Simulation summary

At the HSE06 level, C<sub>12</sub>H<sub>6</sub>MnN<sub>2</sub>O<sub>4</sub> (space group C2/c) shows a calculated minimum vertical gap between the valence and conduction bands of 2.79 eV.
According to r2SCAN, Y<sub>2</sub>Pd<sub>5</sub>Ga (space group I4mm) has a bulk modulus B<sub>0</sub> of 103 GPa.
At the r2SCAN level, NbWCr<sub>4</sub> (space group F-43m) shows an atomic volume of 13 Å³/atom.
According to r2SCAN + SOC, Y<sub>2</sub>O<sub>2</sub>Te (space group Fddd) has a r2SCAN+SOC band gap of 1.91 eV.
At the r2SCAN level, Ca<sub>3</sub>MgIn<sub>12</sub> (space group P4/mmm) shows a distance between nearest indium atoms of 3.21 Å, a shortest Mg–In bond length of 3.21 Å and a shortest Ca–In bond length of 3.30 Å.
At the r2SCAN level, SrScPt<sub>2</sub> (space group R-3m) shows a Fermi-level DOS projected onto Sr 4d orbitals (per eV per Sr atom) of 0.36, a Fermi-level DOS projected onto Sc 3d orbitals (per eV per Sc atom) of 0.67 and a Fermi-level DOS projected onto Pt 5d orbitals (per eV per Pt atom) of 0.11.
According to r2SCAN, Y<sub>6</sub>Se<sub>3</sub>S<sub>2</sub> (space group C2/m) has an interband part of Im ε(ω) at a photon energy of 0.5 eV of 56, an interband part of Im ε(ω) at a photon energy of 0.75 eV of 38, an interband part of Im ε(ω) at a photon energy of 1 eV of 30, an interband part of Im ε(ω) at a photon energy of 1.25 eV of 27, an interband part of Im ε(ω) at a photon energy of 1.5 eV of 18 and an interband part of Im ε(ω) at a photon energy of 2 eV of 8.4.
According to r2SCAN, V12Rh3Ga (space group Pmmm) has a CIE L* of 86, a color coordinate a* of -2, a b* of 6 and a CIE 1976 a,b chroma of 6.
At the r2SCAN+rVV10 shifted to the HSE06 gap level, C<sub>14</sub>H<sub>16</sub>MnN<sub>2</sub>O<sub>6</sub> (space group P2<sub>1</sub>/c) shows a long-wavelength limit of the optical refractive index n<sub>∞</sub> of 1.68, a high-frequency dielectric constant of 2.83, an optical constant n at 589 nm of 1.71, a double refraction at long wavelengths of 0.165, a Δn at 589 nm of 0.182 and a V-number of 34.
At the r2SCAN+U+rVV10 level, KFeCl4 (space group Pnna) shows an electric field gradient (EFG) V<sub>zz</sub> at potassium nuclei of -0.33 ×10²¹ V/m², an electric field gradient asymmetry η at the potassium nucleus of 0.63, a magnitude of C<sub>Q</sub>(K) of 0.475 MHz, a highest-frequency K NQR line of 0.253 MHz, an electric field gradient (EFG) V<sub>zz</sub> at iron nuclei of -1.69 ×10²¹ V/m² and an electric field gradient asymmetry η at the iron nucleus of 0.15.
According to r2SCAN+rVV10 shifted to the HSE06 gap, HgNp<sub>2</sub>Cl<sub>6</sub> (space group C2/m) has a direct absorption onset at α = 1 μm⁻¹ of 3.48 eV, a calculated E<sub>onset</sub> − E<sub>g</sub> of 0.00 eV, a direct absorption onset at α = 10 μm⁻¹ of 4.49 eV, an absorption coefficient at 589 nm from direct transitions of 0.00 per μm and a limiting efficiency of a 0.5-micrometre-thick solar cell based on the direct absorption spectrum of 1.1 %.
At the r2SCAN level, CoNiGa<sub>2</sub> (space group P4/mmm) shows a ΔE<sub>f</sub> of -0.3 eV/atom.
According to r2SCAN+rVV10, SrAgTe<sub>2</sub> (space group I4/mmm) has an interband part of Im ε(ω) at a photon energy of 0.5 eV of 0.47, an interband part of Im ε(ω) at a photon energy of 0.75 eV of 2.7, an interband part of Im ε(ω) at a photon energy of 1 eV of 4.6, an interband part of Im ε(ω) at a photon energy of 1.25 eV of 2.3, an interband part of Im ε(ω) at a photon energy of 1.5 eV of 1.6 and an interband part of Im ε(ω) at a photon energy of 2 eV of 1.5.
At the r2SCAN shifted to the HSE06 gap level, Na3Mn2US6 (space group C2/m) shows a refractive index along c* at a wavelength of 589 nm of 2.42, a real part of the refractive index for E ∥ b at 589 nm of 2.97 and a refractive index n along [100] at λ = 589 nm of 2.98.
According to r2SCAN, CaMn<sub>2</sub>PN (space group Cmcm) has a C<sub>11</sub> of 163 GPa, a C<sub>12</sub> of 26.7 GPa, a C<sub>13</sub> of 50.0 GPa, a C<sub>22</sub> of 131 GPa, a C<sub>23</sub> of 16.3 GPa and a C<sub>33</sub> of 184 GPa.
According to r2SCAN, LaRhIn (space group C2/m) has an electric field gradient (EFG) V<sub>zz</sub> at lanthanum nuclei of 7.95 ×10²¹ V/m², an electric field gradient asymmetry η at the lanthanum nucleus of 0.16, a magnitude of C<sub>Q</sub>(La) of 39.6 MHz, a highest-frequency La NQR line of 8.46 MHz, an electric field gradient (EFG) V<sub>zz</sub> at rhodium nuclei of 20.8 ×10²¹ V/m² and an electric field gradient asymmetry η at the rhodium nucleus of 0.46.
At the r2SCAN shifted to the HSE06 gap level, Rb<sub>3</sub>BaBi(P<sub>2</sub>O<sub>7</sub>)<sub>2</sub> (space group P2<sub>1</sub>) shows a n at 589 nm along the indicatrix axis 31° from the crystallographic c axis of 1.65, a real part of the refractive index for E ∥ b at 589 nm of 1.65 and a 589 nm refractive index along an indicatrix axis inclined at 48° to a of 1.67.
At the r2SCAN+U level, Li2CdMnF6 (space group R3) shows an average net Bader charge per Li atom of 0.92 e, an average net Bader charge per Cd atom of 1.50 e, an average net Bader charge per Mn atom of 1.65 e and an average net Bader charge per F atom of -0.83 e.
According to r2SCAN+rVV10, C5H5NOS (space group Pna21) has a ΔE<sub>f</sub> of -0.1 eV/atom.
At the r2SCAN level, Hf4AgN2 (space group Cmcm, no. 63) shows a real part of the dielectric constant at a wavelength of 633 nm of 1.6 and an Im(ε) at 633 nm of 17.
At the r2SCAN+rVV10 level, CsZnPuTe3 (space group Cmcm) shows an energy above the hull (EAH) of 0.0 meV per atom, a crystal binding energy relative to isolated atoms of 3.46 eV/atom, a mass per unit volume of 6.23 g/cm³ and a spin-orbit-corrected formation energy per atom of -1.159 eV/atom.
At the r2SCAN level, Hf<sub>2</sub>TiNi<sub>2</sub>Pd<sub>2</sub>As<sub>4</sub> (space group Pm) shows a ΔE<sub>f</sub> of -0.8 eV/atom.
At the HSE06 level, hilgardite (Ca<sub>2</sub>B<sub>5</sub>O<sub>9</sub>Cl·H<sub>2</sub>O) (space group Cc) shows a calculated minimum vertical gap between the valence and conduction bands of 7.30 eV and a calculated band gap in the presence of spin-orbit coupling of 7.21 eV.
According to r2SCAN, WAlSi (space group I4mm) has an atomic volume of 14 Å³/atom.